DFT results

crystal, symmetry, method, frequency of the most intense Raman mode [cm-1], percentage contribution of the strongest mode to the total integrated Raman intensity, scattering efficiency of the strongest Raman line [×10⁻⁹ per cm per sr], differential Raman cross section per unit volume summed over all lines [×10⁻⁹ per cm per sr], average electronic dielectric constant
SrMgSF₂, "P4mm, #99", r2SCAN, 221, 35, 8.7, 25, 3.06